Calculated properties

We ran DFT (PBEsol) on CsCl-type RhZn (remark: not checked against measurements) and found that its λe-ph is 0.195, its transport electron-phonon coupling constant λtr is 0.207 and its logarithmic average phonon frequency ω_log is 13.9 meV.
We ran r2SCAN+rVV10 on a free-standing (100) film of 6 cation layers cut from monoclinic (P21/c) HfO2 (1×2 cell, bare) (remark: not checked against measurements) and found that its average cation Bader charge in cation layer 1 from the surface (averaged over both surfaces) is 2.57 e, its average cation Bader charge in cation layer 2 from the surface (averaged over both surfaces) is 2.64 e and its average cation Bader charge in cation layer 3 from the surface (averaged over both surfaces) is 2.65 e.
We ran DFT (PBEsol) on perovskite-phase CaTiO₃ with 1 gallium and 1 niobium co-substituted for titanium in every 8 formula units (minimum-energy configuration among those sampled, fully optimized, P1 symmetry, a ≤ b ≤ c in pseudocubic notation) (remark: not checked against measurements; functionals disagree on how polar it is; includes local shifts around the defects) and found that its site-averaged Ti polar displacement δa is 0.022 Å, its mean Ti polar displacement along the b axis is 0.018 Å and its mean polar displacement Δ_Ti along c is 0.028 Å.
We ran r2SCAN+rVV10 on H at the coincidence interface of Cu(111) with two sheets of graphene (one solute atom per 0.66 nm², matched at 12:13 surface cells, rotated by 16.1°, graphene strained by -1.5% and -1.5%) (remark: not checked against measurements; an idealized interface, with no sites tried inside the graphene) and found that its lowest segregation energy, referenced to an interstitial site in bulk Cu (negative values favour segregation) is -0.68 eV.